Simulation summary

At the r2SCAN+rVV10 level, Ce-substituted anatase TiO2 (4 Ce on Ti sites per 8 formula units) (single SQS, zero stress, space group P21) (remark: not checked against measurements; the anatase cell is probably only metastable; the anatase cell is partly reconstructed) shows a mean distance between cerium and its coordinating neighbours of 2.251 Å, a shortest Ce–ligand distance of 2.140 Å, a CN_eff(Ce) of 5.9, a Δr_max(Ce) from the ideal site of 0.69 Å, a mean distance between titanium and its coordinating neighbours of 1.912 Å and a shortest Ti–ligand distance of 1.791 Å.